DFT results

When aqueous [Cr(C6H5O2)(H2O)4]²⁺ (octahedral, quartet, ligand bound by 1 phenolic O and 1 phenolic OH, protonated at coordinated phenolic O; ligand, in any protonation state: catecholate) is calculated with B3LYP-D4/C-PCM with no outer waters, the d(O–H) of the most positively charged hydrogen is 0.975 Å, the vibrational zero-point energy is 526.6 kJ/mol and the coordination number of Cr is 6.

When the reaction Ga(CH3)3(g) → Ga(CH3)2* + CH3* (dissociative adsorption; Ga(CH3)2 goes to the Sb atom and CH3 to the Ga atom) at two bonded surface atoms (bare Ga and bare Sb) on unpassivated clean GaAs(110) surface (in-plane supercell area 1.35 nm²) is calculated with transition-state theory on rev-vdW-DF2//r2SCAN+rVV10 (remark: r2SCAN+rVV10 missed its lab check on barriers), the log10(rate/s⁻¹) per free site from the gas at 1 Torr, 400 °C is 1.8, the log10(rate/s⁻¹) per free site from the gas at 1 Torr, 550 °C is 1.4, the log10(rate/s⁻¹) per free site from the gas at 1 Torr, 700 °C is 1.2, the log10 of the rate constant in s⁻¹ from the adsorbed state at 400 °C is 10.6, the log10 of the rate constant in s⁻¹ from the adsorbed state at 550 °C is 11.0 and the log10 of the rate constant in s⁻¹ from the adsorbed state at 700 °C is 11.2.

When Ga on Ti's site next to a vacancy of O in rutile TiO2 in P42/mnm (charge 0, spin 1/2, about C1 symmetry, nucleus: O with 3 Ti at 1.84 to 2.02 Å, 2.02 Å from the atom with the most spin) is calculated with hybrid DFT (HSE06) (remark: the defect's images may have set the spin's place), the ¹⁷O principal hyperfine coupling constant (smallest in magnitude) is 0.47 MHz, the ¹⁷O A-tensor eigenvalue of intermediate magnitude is 8.30 MHz, the ¹⁷O principal hyperfine coupling constant (largest in magnitude) is 10.7 MHz and the core spin-polarisation contribution to A_iso(¹⁷O) is -1.29 MHz.

When the reaction O-H* + O-Zr(NEtMe)3* → (O)2Zr(NEtMe)2* + HNEtMe (later ligand exchange; following O-H* + Zr(NEtMe)4 → O-Zr(NEtMe)3* + HNEtMe; the grafted Zr is bonded to one O and one OH of the surface) on a-Ta2O5 with 4.7 OH/nm² (in-plane supercell area 1.27 nm²) is calculated with RPBE//r2SCAN+rVV10 (remark: not checked against measurements; may be largely strain; one patch of a glass that a learned potential made), the overall reaction energy, products separated is -1.14 eV, the reaction energy ΔE before by-product desorption, products adsorbed is -0.96 eV and the E_des of the gaseous product is -0.18 eV.

When a C atom (in C12H29N3Ta; bonded to 2 H, N and C; one of 4 alike) of reacted Ta(NtBu)(NEt2)3 (split into C12H29N3Ta (on O and Zr) and C4H10N (on Zr)) on bare monoclinic-phase ZrO2 (-111) substrate (areal coverage of 0.56 per square nanometer) is calculated with r2SCAN+rVV10 (remark: other products may be lower), the C-H bond distance is 1.10 Å, the C-N bond distance is 1.47 Å, the d(C–C) is 1.52 Å and the vertical position with respect to the top non-H surface atom prior to adsorption is 3.0 Å.

When the aqueous cleavage of the Hf-O bond of Hf(OH)3-OHf(OH)3 (a cluster model of HfO2) by water (6 further explicit waters, in pure water, hydrolysis) is calculated with ωB97M-V/SMD//B3LYP-D4 (remark: this method missed its lab check; includes the metal's uptake of water; the metal may hold too few waters; forms with a further bridge, which can be much lower, were left out), the electronic energy of the reactant complex relative to the isolated reactants is -202.1 kJ/mol, the ΔE‡ for Hf–O cleavage relative to separated reactants is -154.6 kJ/mol and the electronic energy of the post-reaction complex with respect to the separated reactants is -165.9 kJ/mol.

We ran HSE06 on r2SCAN geometries on an H atom (neighbours Zn at 1.65 Å (which has 2 O), Zn at 1.73 Å (3 O); nearest O at 2.56 and 2.79 Å) at an O vacancy holding one H (charge 0; as H on metal; the missing O was bonded to 1 Ga and 2 Zn; nearest metals Zn at 1.6 Å, Ga at 1.9 Å, Zn at 1.9 Å, Zn at 3.1 Å and Zn at 3.5 Å) in amorphous gallium zinc oxide with an atomic Ga:Zn ratio of 1:5 (remark: not checked against measurements; a learned potential made the glass; it may ionize in a larger cell; this form is never the stable one in HSE06) and found that its ¹H Fermi contact hyperfine coupling is 123 MHz, its principal hyperfine parameter Aii of ¹H (smallest in magnitude) is 119 MHz, its middle eigenvalue of the ¹H hyperfine matrix (ordered by magnitude) is 122 MHz and its largest-magnitude principal value of the ¹H hyperfine tensor is 127 MHz.

When a zero-bias MIM junction of FE Hf0.5Zr0.5O2(001) (Pca2_1) with W(110) on both sides (8 cation monolayers, chemically ordered alloy, epitaxially strained bcc W, ideal abrupt monodomain, nonpolar reference cubic fluorite, Mo substituted for the electrode metal in the plane next to the film at the top interface, P pointing toward the bottom, away from the top interface) is calculated with TASK on r2SCAN+rVV10 geometries (remark: the same calculation in HSE06 missed its lab check), the conduction-band offset from the electrode Fermi level (P away from the interface) is 1.95 eV, the electron Schottky barrier height with polarization pointing toward the interface is 2.40 eV, the hole barrier Φh at the interface with negative bound polarization charge is 3.40 eV and the hole injection barrier at the electrode to which the polarization points is 2.95 eV.

We ran RPBE//rev-vdW-DF2 on the reaction Al(CH3)3* → Al(CH3)2* + CH3* on Mo(110) precovered with 8.0 Cl per nm² (1.12 nm² cell) (remark: the saddle has no imaginary mode on a rigid slab; the layer rearranges into a higher form than its reference, and a lower one may exist) and found that its transition-state energy referenced to the vapor-phase reactant is 2.00 eV.

We ran hybrid DFT (HSE06) on Re on the Ga site (Re(Ga)) in cubic GaP (net magnetization 0 μB (q = 0), 1 μB (q = -1)) (remark: such barriers missed their lab check, and real ones can be far lower) and found that its Marcus barrier for electron capture in charge state 0 is 0.12 eV.

We ran HSE06 on r2SCAN geometries on As-site Bi at the As core of the 90° Lomer dislocation in GaAs in F-43m (Burgers vector 1/2⟨110⟩, line along ⟨110⟩, glide plane (001), core structure: 5/7 ring, one defect per 16.0 Å of line) (remark: not checked against measurements; the crystal between the cell's cores is strongly sheared) and found that its thermodynamically stable defect charge state at the core, EF at 47% of the band gap above the VBM is 0.00 e and its equilibrium charge state q in the bulk for EF = E_VBM + 47% of Eg is 0.00 e.

When W on the Ti site (W(Ti)) in TiSi2 in Cmcm is calculated with DFT (r2SCAN), the partial charge on tungsten from Bader analysis is 0.26 e, the local magnetic moment on W is 0 μB, the relaxation volume is -1.4 Å³, the closest W-Si contact is 2.59 Å and the closest W-Ti contact is 3.37 Å.

We ran DFT (r2SCAN) on the recoil ejection of F from the surface of HF-modified hydroxylated m-HfO2(-111) (2.3 terminal + 2.3 bridging OH/nm², plus 0.8 HF/nm²) (outward normal impulse on the fluorine atom, bound to 1 surface hafnium atom and recessed 0.16 Å from the highest atom, 1.31 nm² simulation cell at 0 K) (remark: not checked against measurements) and found that its E_removal (neutral F to infinite separation, unrelaxed) is 7.21 eV.

When the aqueous reaction Br2 + AlCl2(SbH2)(H2O) → SbH2Br + AlBrCl2(H2O) (undissociated molecules at 1 mol/L in pure water, no explicit solvent) is calculated with LC-ωPBE-D3(BJ)/SMD//B3LYP-D4 (remark: checked against only a few measurements), the reaction free energy at 25 °C is -294.9 kJ/mol.

We ran PBEsol on r2SCAN geometries on Y_Ta in a-Ta50Si20N30 (site average) (remark: not checked against measurements; a learned potential made the glass) and found that its E_sub (vs. bulk Y and bulk Ta) is -0.22 eV.

We ran RPBE//rev-vdW-DF2 on C2H5* on CO-precovered Rh(111), 9.9 CO nm⁻² (slab cell with a surface area of 1.01 nm²) (remark: the same calculation in rev-vdW-DF2 missed its lab check on clean surfaces) and found that its formation energy relative to CH4(g) and H2(g) is 3.00 eV and its E_ads − E_ads(clean surface), positive if weaker is 1.26 eV.

When a regular Ga-O bond near the interface of HfO2 on GaN(0001) (0.0 Å into the GaN from interface 1, the Ga face, (0001), of GaN against HfO2, total charge 0, reaction: among the atoms of Ga-O + H2, a step that breaks O-Hf, O-Hf, Hf-O, Hf-O, Hf-H, Hf-O, O-Hf and H-H and forms O-H, O-Hf, Hf-O, O-Hf, Hf-O, Hf-O, Hf-H and Hf-O) is calculated with hybrid DFT (HSE06) (remark: one path at one site in one model; may include a change elsewhere in the stack; not checked against measurements), the reaction energy ΔEr (EFS − EIS) is -0.22 eV.

We ran PBE0-D3(BJ)/SMD//B3LYP-D4 on Si–C bond scission in Si(OSiH3)2(OH)–CH3 (low-k SiCOH cluster model) by HF together with H3O⁺ in water (reactants plus 3 explicit H2O, preformed etchant complex conc. 1 M, associative mechanism) (remark: this method missed its lab check) and found that its Gibbs energy of activation at 25 °C taken as the largest increase from the reactants or any preceding minimum is 165.3 kJ/mol and its base-10 logarithm of the per-bond Eyring rate in s⁻¹ at 25 °C and a pre-associated etchant concentration of 1 mol L⁻¹ is -16.2.

We ran r2SCAN on r2SCAN+rVV10 geometries on a surface O atom (bonded to 2 Al, and to Al of the adsorbate; accepting an H bond from O; level with the adsorbate-free surface's top heavy atom) beside the adsorbed product of the step O-AlMe(OiPr)* + H2O2 → O-Al(OMe)(OiPr)* + H2O (earlier: AlMe2(OiPr) monomer binds at O-H and loses Me as CH4) on surface-hydroxylated (0001) α-Al2O3 (areal density of bridging OH = 15.3 nm⁻²) (areal coverage of 0.73 per square nanometer) (remark: the product may have lower forms) and found that its ground-state Bader charge of O is -1.64 e and its atoms-in-molecules (AIM) charge on O with the core vacancy present and its charge counted is -0.92 e.

When the reaction AlH2(Me-amd)* → AlH(Me-amd)* + H* on Al-terminated Ni2Al3(10-11) (Me-amd: N,N'-dimethylacetamidinate) is calculated with RPBE//rev-vdW-DF2 (remark: this method puts whole depositions too far uphill), the energy of reaction with all species adsorbed separately is -0.24 eV.

When an O vacancy near the interface of orthorhombic HfO2(100) on amorphous Al2O3 (interface 2, 0.1 Å deep in orthorhombic HfO2, 1 bonds to Al and 2 to Hf) is calculated with DFT (r2SCAN) (remark: one site in one model; includes a wider rearrangement of the stack; the same calculation in HSE06 missed its lab check), the effective correlation energy U_eff at charge state -1 is -0.12 eV.

When Al0.67Sc0.33N (wurtzite), Y content 16.7% of cation sites ((0001)-oriented film at -3% epitaxial strain, biaxial, one Al24Sc16Y8N48 special quasirandom structure, uniform switching through the hexagonal layered (h-BN-type) phase) is calculated with r2SCAN+rVV10 (remark: not checked against measurements), the switching barrier Eb is 328.6 meV per formula unit and the reaction energy of polarization switching, E_final − E_initial, without dopant rearrangement is -0.6 meV per formula unit.

We ran ωB97M-V/SMD//B3LYP-D4 on the first intermediate in the aqueous cleavage of the Si-P bond of Si(OH)3-PH2 (a cluster model of phosphorus-doped silicon) by F⁻ (3 further explicit waters, etchant at 1 mol/L, associative path; at this point: adduct) and found that its Wiberg bond order between the central Si and the leaving P is 0.83, its central Si atomic charge (IAO) is 1.66 e, its leaving P atom charge (IAO) is -0.27 e and its Wiberg index of the Si–F bond just formed is 0.45.

We ran LC-ωPBE-D3(BJ)/SMD//B3LYP-D4 on Hf–N bond cleavage in HfF3-NH2 (a cluster model of the oxidized hafnium nitride surface) by F⁻ in aqueous solution (plus 3 explicit H2O, etchant conc. 1 M, route beginning with attachment of the incoming group to the metal) (remark: this method missed its lab check; the change with temperature is unreliable; the metal has fewer neighbors than in many solids, so may react far more easily than its film; the metal may hold too few waters; ωB97M-V's barriers on metals are below measured ones) and found that its per-bond log10 TST rate (rate in s⁻¹) for 1 M etchant at T = 80 °C is 4.4.